DFT results

Ag2HgSiS3Te in Cm; MACE-MPA-0 (machine-learned potential); shear modulus (Hill average): 12.17 GPa; Young's modulus (Hill average): 32.98 GPa; Poisson's ratio (Hill average): 0.355; longitudinal speed of sound in a polycrystal: 3.148 km/s; transverse speed of sound in a polycrystal: 1.492 km/s; elastic Debye temperature: 170.1 K
GaAl2B2N5 in Imm2; PET-OMAD-S (machine-learned potential); shear modulus (Hill average): 153.9 GPa; Young's modulus (Hill average): 381.8 GPa; Poisson's ratio (Hill average): 0.241; Vickers hardness (empirical estimate): 23.23 GPa; longitudinal speed of sound in a polycrystal: 10.43 km/s; transverse speed of sound in a polycrystal: 6.092 km/s
full-Heusler TaFe2Al; DFT-PBEsol; shear modulus (Hill average): 149.7 GPa; Young's modulus (Hill average): 371.7 GPa; elastic constant C11: 439.6 GPa; elastic constant C12: 140.2 GPa; elastic constant C44: 149.6 GPa
CoInSb in F-43m; MACE-MPA-0 (machine-learned potential); shear modulus (Hill average): 37.90 GPa; Young's modulus (Hill average): 97.25 GPa; elastic constant C11: 137.8 GPa; elastic constant C12: 43.11 GPa; elastic constant C44: 32.64 GPa; Poisson's ratio (Hill average): 0.283
CuHg2GaSe4 in I-42m; DFT-PBEsol; shear modulus (Hill average): 20.24 GPa; Young's modulus (Hill average): 54.57 GPa; elastic constant C11: 74.17 GPa; elastic constant C12: 50.58 GPa; elastic constant C13: 52.52 GPa; elastic constant C33: 79.29 GPa
Cd6SnO8 in Fm-3m; DFT-PBEsol; shear modulus (Hill average): 46.13 GPa; Young's modulus (Hill average): 123.4 GPa; elastic constant C11: 184.3 GPa; elastic constant C12: 98.45 GPa; elastic constant C44: 48.39 GPa; Poisson's ratio (Hill average): 0.338
Ga3AlSbAs3 in P3m1; SevenNet-l3i5 (machine-learned potential); shear modulus (Hill average): 25.83 GPa; Young's modulus (Hill average): 66.83 GPa; elastic constant C11: 90.86 GPa; elastic constant C12: 38.54 GPa; elastic constant C13: 32.46 GPa; elastic constant C33: 96.85 GPa
CaMg5Bi4 in P-3m1; DFT-PBEsol; shear modulus (Hill average): 18.48 GPa; Young's modulus (Hill average): 47.91 GPa; elastic constant C11: 66.62 GPa; elastic constant C12: 32.09 GPa; elastic constant C13: 22.14 GPa; elastic constant C33: 66.74 GPa
Be2Zn3S2Se3 in R3m; PET-OMat-S (machine-learned potential); shear modulus (Hill average): 35.07 GPa; Young's modulus (Hill average): 89.45 GPa; elastic constant C11: 114.5 GPa; elastic constant C12: 41.83 GPa; elastic constant C13: 36.27 GPa; elastic constant C33: 141.0 GPa
LiSb3O4I2 in Amm2; DFT-PBEsol; shear modulus (Hill average): 28.95 GPa; Young's modulus (Hill average): 71.85 GPa; Poisson's ratio (Hill average): 0.241; longitudinal speed of sound in a polycrystal: 3.736 km/s; transverse speed of sound in a polycrystal: 2.183 km/s
Ge3P4 in P-43m; DFT-PBEsol; shear modulus (Hill average): 43.41 GPa; Young's modulus (Hill average): 105.0 GPa; elastic constant C11: 104.4 GPa; elastic constant C12: 37.94 GPa; elastic constant C44: 51.89 GPa; Poisson's ratio (Hill average): 0.209
AgLaCoAl2 in P4/mmm; SevenNet-l3i5 (machine-learned potential); shear modulus (Hill average): 26.16 GPa; Young's modulus (Hill average): 70.81 GPa; elastic constant C11: 194.1 GPa; elastic constant C12: 35.93 GPa; elastic constant C13: 18.68 GPa; elastic constant C33: 191.2 GPa
TaMoAsP in Imm2; PET-OMat-S (machine-learned potential); shear modulus (Hill average): 89.46 GPa; Young's modulus (Hill average): 231.8 GPa; Poisson's ratio (Hill average): 0.296; longitudinal speed of sound in a polycrystal: 5.596 km/s; transverse speed of sound in a polycrystal: 3.014 km/s; elastic Debye temperature: 396.4 K
V4Ta in R-3m; PET-MAD-S 1.6 (machine-learned potential); shear modulus (Hill average): 34.12 GPa; Young's modulus (Hill average): 95.11 GPa; elastic constant C11: 190.0 GPa; elastic constant C12: 123.1 GPa; elastic constant C13: 133.1 GPa; elastic constant C33: 186.7 GPa
BaSrLaTaO6 in R3; MACE-MPA-0 (machine-learned potential); shear modulus (Hill average): 49.11 GPa; Young's modulus (Hill average): 129.1 GPa; highest zone-centre vibration of the computed cell: 731.9 cm⁻¹; energy of mixing from Ba2LaTaO6 and Sr2LaTaO6 in the R-3 structure: 5.563 meV/atom; Poisson's ratio (Hill average): 0.314; longitudinal speed of sound in a polycrystal: 5.248 km/s
K2AuBr3Cl in Amm2; DFT-PBEsol; shear modulus (Hill average): 6.84 GPa; Young's modulus (Hill average): 17.44 GPa; highest zone-centre vibration of the computed cell: 239.7 cm⁻¹; energy of mixing from K2AuBr4 and K2AuCl4 in the P4/mmm structure: 0.109 meV/atom; Poisson's ratio (Hill average): 0.275; longitudinal speed of sound in a polycrystal: 2.323 km/s
RbLiCdO2 in C2/m; DFT-PBEsol; shear modulus (Hill average): 16.94 GPa; Young's modulus (Hill average): 45.80 GPa; Poisson's ratio (Hill average): 0.351; longitudinal speed of sound in a polycrystal: 3.881 km/s; transverse speed of sound in a polycrystal: 1.857 km/s
CaSn3Se4 in Pm-3m; DFT (LDA); shear modulus (Hill average): 30.32 GPa; Young's modulus (Hill average): 78.07 GPa; highest zone-centre vibration of the computed cell: 182.8 cm⁻¹; Poisson's ratio (Hill average): 0.287; longitudinal speed of sound in a polycrystal: 4.186 km/s; transverse speed of sound in a polycrystal: 2.287 km/s
ScRuGa in Imma; PET-OMat-S (machine-learned potential); shear modulus (Hill average): 48.10 GPa; Young's modulus (Hill average): 128.6 GPa; Poisson's ratio (Hill average): 0.337; longitudinal speed of sound in a polycrystal: 5.243 km/s; transverse speed of sound in a polycrystal: 2.599 km/s; elastic Debye temperature: 339.3 K
In6GaSb7 in R3m; PET-MAD-S 1.6 (machine-learned potential); shear modulus (Hill average): 21.71 GPa; Young's modulus (Hill average): 55.97 GPa; elastic constant C11: 77.16 GPa; elastic constant C12: 28.99 GPa; elastic constant C13: 25.25 GPa; elastic constant C33: 84.26 GPa
AgHg2InS4 in I-42m; PET-MAD-S 1.6 (machine-learned potential); shear modulus (Hill average): 11.21 GPa; Young's modulus (Hill average): 31.47 GPa; elastic constant C11: 62.46 GPa; elastic constant C12: 52.56 GPa; elastic constant C13: 49.99 GPa; elastic constant C33: 59.83 GPa
V3Pd6Zn2Cd in Cmmm; SevenNet-0 (machine-learned potential); shear modulus (Hill average): 39.45 GPa; Young's modulus (Hill average): 109.5 GPa; highest zone-centre vibration of the computed cell: 245.7 cm⁻¹; energy of mixing from VPd2Zn and VPd2Cd in the P4/mmm structure: 4.626 meV/atom; Poisson's ratio (Hill average): 0.388; longitudinal speed of sound in a polycrystal: 4.779 km/s
NaLiAgSb in F-43m; PET-MAD-S 1.6 (machine-learned potential); shear modulus (Hill average): 22.88 GPa; Young's modulus (Hill average): 57.60 GPa; elastic constant C11: 55.29 GPa; elastic constant C12: 32.01 GPa; elastic constant C44: 35.88 GPa; Poisson's ratio (Hill average): 0.259
zircon scandium vanadate; DFT-r2SCAN; shear modulus (Hill average): 51.97 GPa; Young's modulus (Hill average): 141.0 GPa; elastic constant C11: 279.9 GPa; elastic constant C12: 84.31 GPa; elastic constant C13: 110.0 GPa; elastic constant C33: 316.2 GPa